rhombohedral thallium barium oxide (Tl₂BaO₂) (R-3m, rhombohedral) was studied in HSE06, where its calculated least direct gap equals 2.58 eV.